At the HSE06-D3(BJ)//r²SCAN+rVV10 level, the reaction Ru(acac)2(CO)2 → Ru(acac)2(CO)* + CO (Ru(acac)2(CO)2 = bis(acetylacetonato)dicarbonylruthenium) at a full inhibitor layer of (dimethylamino)trimethylsilane (bound by SiMe3(NMe2) + H* → SiC3H9* + C2H7N; 2.8 per nm²), less one molecule per cell, on amorphous SiO2 with 4.1 OH per 100 Å² of surface (lateral cell area: 1.45 nm²) (remark: not checked against measurements; an unconfirmed saddle; one patch of a glass that a learned potential made; the slab has a lower form) shows a transition-state energy (relative to the separated reactants) of 1.18 eV and a shift of the transition-state energy by the inhibitor (inhibited less uninhibited surface, each at its best site) of 0.65 eV.